Computed values

Li3Pd4Sb in I4/mmm by r²SCAN+rVV10 -> calculated band gap 0.00 eV